crystal & space group & case & method & remark & result \\
\hline
NiPS & P2$_{1}$/c & (010) surface plane, 8.2 Å thick film & HSE06 hybrid DFT & - & calculated band gap 0.00 eV \\
YNi2Sb2 & P4/nmm & - & OFR2 & - & density of states within about 0.2 eV of the Fermi level 0.422 states/eV per atom \\
θ-Al2Cu & I4/mcm & Nb substituting for Cu, 6.25% Nb & r2SCAN meta-GGA & - & lattice constant a 6.061 Å; lattice constant c 4.804 Å; mean distance from the doped site to its 10 nearest neighbours 2.642 Å; change in volume per atom 2.165 % \\
rubidium potassium copper phosphide Rb$_{3}$K$_{2}$CuP$_{2}$ & R$\bar{3}$m & - & GAM & - & shear modulus (Hill average) 7.86 GPa; Young's modulus (Hill average) 20.41 GPa; elastic constant C11 30.40 GPa; elastic constant C12 13.36 GPa; elastic constant C13 5.73 GPa; elastic constant C33 41.20 GPa \\
intermetallic GdPdTl & P$\bar{6}$2m & (10$\bar{1}$0) surface plane, 20.0 Å thick film & DFT (PBEsol) & - & magnetic moment 2.39 μB/atom \\
In$_{3}$AgAu$_{2}$YCa$_{2}$ & Amm2 & - & DFT (PBEsol) & doubtful & density of states within about 0.2 eV of the Fermi level 0.540 states/eV per atom \\
BaSbAs$_{2}$ & C2/m & In on the Sb site (In$_{\mathrm{Sb}}$), site fraction 1/8 & HSEsol & - & density of states within about 0.4 eV of the Fermi level 0.116 states/eV per atom \\
titanium cobalt germanide Ti$_{4}$Co$_{7}$Ge$_{6}$ & Im$\bar{3}$m & Sb on the Co site (Sb$_{\mathrm{Co}}$) (6-fold site), site fraction 1/14 & DFT (PBEsol) & - & density of states within about 0.4 eV of the Fermi level 0.980 states/eV per atom; spin polarisation near the Fermi level 3.51 %; largest spin moment on one atom 0.076 μB \\